Q: What does r2SCAN+rVV10//rev-vdW-DF2 give for the decomposition of surface-bound CH$_{4}$ to surface-bound CH$_{3}$ and H on Si-terminated IrSi(011) (b < a < c) bearing an F precoverage of 10.2 per nm² (1.57 nm² cell) (remark: the same calculation in rev-vdW-DF2 missed its lab check on clean surfaces' barriers; the layer has a lower arrangement that the search missed; the surface itself rearranges; the layer rearranges into a lower form than its reference; the search may have missed a lower arrangement of the layer; may include a further rebuilding of the surface; a reactant or product has no intact minimum)?
A: The energy of the transition state relative to the gas-phase reactant is 0.86 eV and the energy of the transition state less that on the clean surface, both relative to the gas is 0.11 eV.

Task: estimate the RPBE//r2SCAN+rVV10 result for the reaction Hf* + F* + Hdmae(g) → Hf(dmae)* + HF(g) (dmae = 2-dimethylaminoethoxide) at a top Hf atom (originally bonded to 6 F) on HfF$_{4}$(100) (1.52 nm² cell) (remark: not checked against measurements).
Answer: reaction energy of the ligand's uptake 0.01 eV

Q: What does r²SCAN give for an additional molybdenum atom in the amorphous Ru$_{46}$W$_{28}$N$_{26}$ matrix (relaxed from the largest voids, mean over sites) (remark: this method missed its lab check; a learned potential made the glass; other atoms move most in some hops; some hops don't start from their lowest state; an estimate, as the glass settled further at some sites; single hops understate the barrier to diffusion)?
A: The solution energy at the easiest hop's saddle (against bulk Mo) is 1.52 eV.

Q: What does PBEsol (partly with r2SCAN force constants) + T-matrix and Boltzmann transport give for interstitial F in 4H-SiC (space group P63mc) (4H polytype, charge +1, no free-carrier scattering, 1e20 defects/cm³, averaged over directions) (remark: the same calculation in r2SCAN missed its lab check on dopants that give free carriers; the defect's scattering is probably a little low; rough, as an atom is too loosely held to be harmonic)?
A: The reduction of the lattice thermal conductivity at 300 K is 45 % and the added thermal resistivity at 300 K is 1.9 m K/kW.

Task: estimate the r²SCAN result for Ca migration by the vacancy mechanism in Ni2Al3 (space group P-3m1) (on Ni's site, paired with a vacancy of Ni) (remark: not checked against measurements; the host rearranges differently round the pair and the lone vacancy; in the lowest pair an atom of Al has filled the Ni vacancy and left its own site empty).
Answer: solute-vacancy binding energy (positive if they attract) 2.75 eV

Q: What does r2SCAN on r2SCAN+rVV10 geometries give for a free-standing (112) film of 8 cation layers cut from tetragonal (P42/nmc) Hf0.5Zr0.5O2 (indexed on a 3.6 × 3.6 × 5.2 Å cell, Hf and Zr in alternate planes, with 1 × (O replaced by 2 F) on each face per 37 Å² cell) (remark: not checked against measurements; it may have no barrier to the lower form; rough, as the bare film leaves this phase; only metastable)?
A: The energy change from the bare film (per O replaced by 2 F, taking up HF and giving off H2O, negative if favorable) is -2.821 eV.

Task: estimate the r2SCAN-D4/SMD//B3LYP-D4 result for the SiF-Si bond at a vertex of a ten-atom silicon cage with H caps, as on Si(111), under aqueous H$_{2}$O$_{2}$/NH$_{3}$ oxidation (3 further explicit waters, etchant at 1 mol/L, its parts already together, multistep oxidation) (remark: this method missed its lab check; the change with temperature is unreliable).
Answer: log10 of the Eyring rate per bond in s⁻¹ (80 °C, 1 mol/L of preassociated etchant) 6.3

Q: What does GGA-PBEsol give for the band of the C-C stretch of CH3 bonded to C (mixed with the rock of CH3 bonded to C; the 3rd highest in wavenumber of 3 such; one mode per cell) at the reacting site after the step O-H* + Hf(NEtMe)4 → O-Hf(NEtMe)3* + HNEtMe on (OH + H)/Ge(100)-(2×1) with one pair on every dimer and all pairs oriented alike along the row (1.3 nm² cell) (remark: not checked against measurements; the product may have lower forms)?
A: The infrared intensity (per cell, field normal to the surface) is 5.3 km/mol.

Task: estimate the LAK on r2SCAN geometries result for an H atom (neighbours Zn at 1.64 Å (which has 3 O), Ga at 1.76 Å (4 O); nearest O at 2.29 and 2.39 Å) at an O vacancy with one H 2.2 Å away (charge -1; as H on metal; the missing O was bonded to 2 Ga and 1 Zn; the metals nearest to the vacant site are Ga at 1.4 Å, Ga at 1.6 Å, Zn at 2.4 Å, Ga at 2.7 Å and Zn at 3.1 Å) in amorphous Ga-Zn oxide (Ga:Zn = 5:1) (remark: such values missed their lab check, which had only other elements; a learned potential made the glass; metals trap two of the electrons).
Answer: quadrupole coupling C_Q of ²H 0.086 MHz and field-gradient asymmetry η 0.14

Task: estimate the optB88-vdW//rev-vdW-DF2 result for the Al(CH$_{3}$)$_{2}$Cl–Br bond-breaking step Al(CH$_{3}$)$_{2}$BrCl* → Al(CH$_{3}$)$_{2}$Cl* + Br* on Al-terminated D023-ZrAl$_{3}$(110) (remark: the same calculation in rev-vdW-DF2 missed its lab check; DFT didn't follow the whole path).
Answer: activation barrier from the adsorbed reactant 0.48 eV

Q: What does LAK on r2SCAN geometries give for an In atom (bonded to 6 O; 3.09 Å from the defect) at interstitial H (charge -1; as H on metal; nearest metals In at 1.8 Å, In at 3.1 Å, In at 3.4 Å, In at 3.5 Å and In at 3.5 Å) in amorphous InGaZnO_x (In/Ga/Zn molar ratio 4/1/1) (remark: such values missed their lab check, which had only other elements; a learned potential made the glass; usually not the lowest form at this charge)?
A: The quadrupole coupling C_Q of ¹¹⁵In is 256 MHz.

Task: estimate the ωB97X-D3(BJ) result for gaseous W(CO)5(PMe3)⁻ (doublet, anion of: pentacarbonyl(trimethylphosphine)tungsten) (remark: more diffuse functions might bind the anion more).
Answer: Hirshfeld charge on the W atom -0.05 e, least positive Hirshfeld charge on one carbonyl ligand -0.24 e, most positive Hirshfeld charge on one carbonyl ligand -0.15 e, Hirshfeld charge on the trimethylphosphine ligand 0.13 e, Hirshfeld spin population on the W atom -0.02 and lowest Hirshfeld spin population on one carbonyl ligand -0.03